Computed values

Crystal & Case & Method & Remark & (+1/0) charge transition level above the VBM of amorphous In$_3$GaZn$_2$O$_8$ [eV] \\
\hline
an O vacancy near the interface of amorphous Al2O3 on amorphous In3GaZn2O8 & 1.2 Å into the amorphous Al2O3 from interface 1, at a site bonded to 3 Al & TASK & one site in one model; one charge is only metastable; the same calculation in HSE06 missed its lab check & 2.23 \\
vacant O site near the boundary between non-crystalline HfO$_2$ and non-crystalline In$_3$GaZn$_2$O$_8$ & z = 1.2 Å into amorphous In$_3$GaZn$_2$O$_8$, with z = 0 at interface 1 & HISS & one site in one model; a metastable level in HSE06; the same calculation in HSE06 missed its lab check & 2.19 \\